DFT results

| Crystal | Case | Method | Remark | Result |
|---|---|---|---|---|
| fcc-Rh(111)/B/fcc-Rh(111) with an interfacial B areal density of 3.6 nm⁻² | listed from the bottom up, close-packed rows parallel, the two leads aligned | PBEsol | the same calculation in r2SCAN missed its lab check; an idealized interface | work of separation (at the weakest cut) 4.74 J/m² |
| (105)[010] symmetric tilt grain boundary in WSi2 with the C11b structure | - | r2SCAN | not checked against measurements | work of separation 3.58 J/m² |
| Σ3 (112)[1-10] symmetric tilt grain boundary in bcc Mo | - | RPBE | not checked against measurements | work of separation 4.92 J/m² |
| fcc-Cu(001)/N/fcc-Cu(001) with an interfacial N areal density of 7 nm⁻² | listed from the bottom up, close-packed rows parallel | PBEsol | the same calculation in r2SCAN missed its lab check; an idealized interface | work of separation (at the weakest cut) 1.94 J/m² |
| Σ11 (554)/(-1-18)[1-10] asymmetric tilt grain boundary in bcc Nb | - | r2SCAN | not checked against measurements | work of separation 3.82 J/m² |
| (50-52) boundary between twin-related grains of WC in the WC crystal structure | - | PBEsol | not checked against measurements | work of separation 4.72 J/m² |
| the Σ25 (430)[001] symmetric tilt grain boundary in bcc W | - | RPBE | not checked against measurements | work of separation 4.75 J/m² |
| Σ = 3 [1-10] (110)//(114) asymmetrical tilt boundary in NaCl-type HfN | - | PBEsol | not checked against measurements; a lower structure may exist; the cut leaves faces that lie above the crystal's plain ones | work of separation 4.43 J/m² |
| Σ49 (9-14)[11-2] symmetric tilt grain boundary in fcc Al | - | PBEsol | not checked against measurements | work of separation 1.77 J/m² |
| Σ61 (650)[001] symmetric tilt grain boundary in diamond-cubic Si | - | r2SCAN | not checked against measurements; may depend on the cell's size | work of separation 2.86 J/m² |
| (114)[1-10] symmetric tilt grain boundary in MoSi2 with the C11b structure | - | r2SCAN | not checked against measurements | work of separation 3.55 J/m² |
| Σ59 (553)[1-10] symmetric tilt grain boundary in diamond-cubic C | - | HSE06 | not checked against measurements; the work of separation may be too high; may not be converged; the cut leaves faces that lie above the crystal's plain ones | work of separation 7.74 J/m² |
| Σ7 (41-50)[0001] symmetric tilt grain boundary in hcp Hf | - | PBEsol | not checked against measurements; a lower structure may exist; the work of separation may be too high; may not be converged; may depend on the cell's size; the boundary is a wide layer | work of separation 3.52 J/m² |
| Σ5 (210)[001] symmetric tilt grain boundary in rock-salt TiN | - | PBEsol | not checked against measurements | work of separation 2.68 J/m² |
| the (321) twin boundary in rutile SnO2 | - | PBEsol | not checked against measurements | work of separation 1.85 J/m² |
| the Σ37 (610)[001] symmetric tilt grain boundary in diamond-cubic Ge | - | HSE06 | not checked against measurements; may depend on the cell's size | work of separation 1.72 J/m² |
| (31-43) twin boundary in A3 Ti | - | r2SCAN | not checked against measurements; r2SCAN puts another bulk phase lower; may depend on the cell's size; the boundary is a wide layer | work of separation 3.48 J/m² |
| bcc Mo(110) / 7.1 C atoms per nm² / bcc W(110) junction | listed from the bottom up, strained by up to 0.3%, close-packed rows parallel | r2SCAN | this method missed its lab check; an idealized interface; a lower structure may exist | work of separation (at the weakest cut) 5.15 J/m² |
| Σ9 (552)/(-1-12)[1-10] asymmetric tilt grain boundary in CsCl-type RhAl | - | RPBE | not checked against measurements | work of separation 2.36 J/m² |
| CsCl-type NiAl(110)–Cl–CsCl-type NiAl(110) junction with 6.9 Cl atoms per nm² | listed from the bottom up, close-packed rows parallel | PBEsol | the same calculation in r2SCAN missed its lab check; an idealized interface; a small or negative work is unsure | work of separation (at the weakest cut) 0.06 J/m² |
| Σ9(5 5 11)/(1 1 13)[1-10] asymmetric tilt grain boundary of fcc iridium | - | r2SCAN | not checked against measurements | work of separation 4.77 J/m² |
| the Σ51 (1 1 10)[1-10] symmetric tilt grain boundary in bcc Ta | - | RPBE | not checked against measurements | work of separation 3.89 J/m² |
| the (10-15) twin boundary in WC-type TaN | - | r2SCAN | not checked against measurements | work of separation 4.68 J/m² |
| the Σ19 (116)[1-10] symmetric tilt grain boundary in bcc Fe | - | r2SCAN | not checked against measurements; r2SCAN probably overstates its magnetism | work of separation 3.66 J/m² |
| Σ25 (430)[001] symmetric tilt grain boundary in fluorite NiSi2 | - | r2SCAN | not checked against measurements; the work of separation may be too high; may not be converged; the cut leaves faces that lie above the crystal's plain ones; may depend on the cell's size | work of separation 1.84 J/m² |
| Σ = 3 (552)/(112)[1-10] asymmetrical tilt boundary in CsCl-type RuAl | - | PBEsol | not checked against measurements | work of separation 4.16 J/m² |
| the Σ41 (540)[001] symmetric tilt grain boundary in fcc Ag | - | PBEsol | not checked against measurements; a lower structure may exist; may depend on the cell's size | work of separation 2.07 J/m² |
| hcp Ru(0001)/12.3 S atoms per nm²/hcp Ru(0001) junction | listed from the bottom up, close-packed rows parallel | r2SCAN | this method missed its lab check; an idealized interface | work of separation (at the weakest cut) 0.56 J/m² |
| CsCl-type IrAl(110)–N–CsCl-type IrAl(110) junction with 7.9 N atoms per nm² | listed from the bottom up, close-packed rows parallel | RPBE | the same calculation in r2SCAN missed its lab check; an idealized interface; the parted faces rebuild; a lower structure may exist | work of separation (at the weakest cut) 1.94 J/m² |
| the (21-33) twin boundary in WC-type MoP | - | r2SCAN | not checked against measurements | work of separation 2.75 J/m² |
| (021) twin boundary of MnP-structured NiSi | - | r2SCAN | not checked against measurements | work of separation 3.04 J/m² |
| (311) twin boundary in C54 TiSi2 | with a the shortest axis and c the longest | RPBE | not checked against measurements | work of separation 2.32 J/m² |